{"formula": "SiF₃CH₃* fragmentation step giving CH₃* + SiF₃* on a NiSi(111) slab with an Ni/Si mixed termination", "xc": "rev-vdW-DF2", "remark": "not checked against measurements", "reaction energy E_rxn, non-interacting separate adsorbates [eV]": -0.97}